Formula  Case  Method  Remark  Result
isolated neutral Ga–Au atom pair  most stable electronic state found, E = 0 for the dissociated atoms  scalar-relativistic r2SCAN  not checked against measurements  interaction energy (1.4 Å apart) 28.92 eV; interaction energy (1.5 Å apart) 16.89 eV; interaction energy (1.6 Å apart) 9.162 eV; interaction energy (1.8 Å apart) 1.039 eV; interaction energy (2 Å apart) -2.169 eV; interaction energy (2.2 Å apart) -3.266 eV
clean TiN(100) surface  reaction MoO2Cl2 → MoO2Cl* + Cl* at a full inhibitor layer of pyridine (bound by pyridine → C5H4N* + ½ H2; 4.5 per nm²), simulation cell cross-section 1.78 nm²  optB88-vdW//r2SCAN+rVV10  not checked against measurements; from a constrained structure, not a true saddle; the top may be a constrained point on the way into the layer  transition-state energy (relative to the separated reactants) -0.39 eV; shift of the transition-state energy by the inhibitor (inhibited less uninhibited surface, each at its best site) 3.09 eV
the reaction HCHO* → CH2* + O* on Si-terminated Mo5Si3(110)  -  optB88-vdW//rev-vdW-DF2  the same calculation in rev-vdW-DF2 missed its lab check  activation barrier from the adsorbed reactant 1.03 eV; energy of the transition state relative to the gas-phase reactant -0.90 eV
H + SiHCl₃ → H₂ + SiCl₃ (abstraction, gas phase)  -  PW6B95-D3(BJ)//ωB97X-D3(BJ)  -  reaction enthalpy at 298 K -55.0 kJ/mol
amorphous InGaZnO_x (In/Ga/Zn molar ratio 5/1/6)  O atom (bonded to 2 In, 1 Ga and 1 Zn; 2.85 Å from the defect) at an O vacancy holding one H (charge -1; as H on metal; the missing O was bonded to 1 In and 3 Zn; nearest metals Zn at 1.6 Å, Zn at 1.8 Å, In at 2.0 Å, Zn at 2.2 Å and Zn at 3.1 Å)  r2SCAN  such values missed their lab check; a learned potential made the glass; it may ionize in a larger cell; metals trap two of the electrons, and in HSE06 such forms are almost never as stable as charge +1  quadrupole coupling C_Q of ¹⁷O 1.67 MHz; field-gradient asymmetry η 0.86
gaseous As(NH2)  name: amidoarsenic  ωB97M-V//ωB97X-D3(BJ)  not checked against measurements  anion vertical detachment energy 0.75 eV
regular O atom near the a-Al₂O₃/a-InGaZn₄O₇ interface  3.0 Å into the amorphous Al2O3 from interface 1, total charge +1, reaction: O-H → H on another O, sought towards the channel's middle  HSE06  one path at one site in one model; not checked against measurements  forward barrier 0.25 eV; reverse barrier 1.60 eV; reaction energy (final less initial state) -1.35 eV
amorphous SiO2 with 4.1 Si-CH3 per nm²  Zr atom (in a molecule with no bond to the surface; bonded to 4 N) of intact adsorbed Zr(NEtMe)4, coverage 0.69 per nm²  r2SCAN on r2SCAN+rVV10 geometries  one small patch, and a learned potential made the glass  Bader charge of Zr (ground state) 2.33 e; Bader charge of Zr (with the core hole, counting its charge) 2.23 e; adsorbate's gain of Bader electrons with the core hole (which overstates the charge transfer) 0.05
interstitial O at the asymmetric 35.4° grain boundary (1 -4 1)/(-11 -4 5) (Σ27) in fcc Cu  site ranked 3 of 91 from the most stable by a learned potential, 1.23 solute atoms per nm²  LAK + Landauer transport  the same calculation in r2SCAN missed its lab check on pure metals' clean boundaries  specific resistance added to the clean boundary's 0.155 fΩ m²; specific resistance 0.326 fΩ m²; mean electron reflection probability 26.9 %; Landauer conductance per area 0.8248 ×10¹⁵ S/m²
CH₂OH* → CHOH* + H* on Al/Ni-terminated NiAl(110)  -  r2SCAN+rVV10//rev-vdW-DF2  not checked against measurements  reaction energy (each species adsorbed separately) 0.23 eV
gaseous Ti(MeCp)(NEt2)3  -  PBE0-D3(BJ)  -  dipole moment 0.52 D; HOMO energy -5.44 eV; theoretical HOMO-LUMO gap 4.73 eV; zero-point energy 1393.8 kJ/mol; standard entropy at 298 K 738 J/(mol K); harmonic wavenumber of the strongest infrared band 3047 cm-1
gaseous Al(acac)3  name: tris(acetylacetonato)aluminium  PBE0-D3(BJ)//ωB97X-D3(BJ)  not checked against measurements  vertical ionization energy 7.68 eV; adiabatic ionization energy 7.52 eV; adiabatic electron affinity 0.10 eV; anion vertical detachment energy 0.53 eV